First-principles data

Meep, on r2SCAN with the gap of HSE06 run on NiP₄Si₃ (Pmn2₁) finished: wire-grid extinction ratio at 365 nm = 49.9 dB, wire-grid transmittance at 365 nm = 60 %
HSE06 with spin-orbit coupling where it matters, averaged at 300 K, over all directions run on TlF-I (P4/nmm) finished: mean hole mass in HSE06 = 1.80 mₑ
HSE06, of the electrons alone, at long wavelengths run on AgThNb2O3N3 (R3) finished: birefringence = 0.440, refractive index = 2.819
DD-RSH-CAM with spin-orbit coupling run on Ba2MoO5 (I4cm) finished: calculated band gap = 5.70 eV